Computed values

Crystal  System  Method  Remark  E_a (from the adsorbed state) [eV]  Transition-state energy relative to the separated reactants [eV]  Reverse barrier [eV]
α-cristobalite SiO2(101) slab terminated by 4.9 single Si–OH groups per nm² of surface  etch step (*O)3Si(OCH3) + H2O(g) → (*O)2Si(OCH3)(OH) + *OH (H2O breaking the Si-O back bond), 1.63 nm² cell  HSE06-D3(BJ)//r2SCAN+rVV10 with a ωB97M-V cluster correction  r2SCAN+rVV10 missed its lab check on barriers  1.88  1.22  0.56